Computed values

At the PBEsol at r²SCAN's lattice level, a phosphorus-on-silicon substitution complexed with a nitrogen-on-carbon substitution in 4H-SiC (polytype 4H, total charge Q = 0, local symmetry Cs) shows an average distance between the defect P atom and 3 neighboring C atoms of 1.801 angstrom and an average distance between the defect N atom and 3 neighboring Si atoms of 1.789 angstrom.